Calculations on Cd(OH)F in #160 with r2SCAN+rVV10 yield a modulus of elasticity in shear of 13 GPa and a modulus of elasticity in tension of 36 GPa. Calculations on Sr2CaZn2 in I4/mmm with DFT-r2SCAN yield a modulus of elasticity in shear of 15 GPa and a modulus of elasticity in tension of 37 GPa.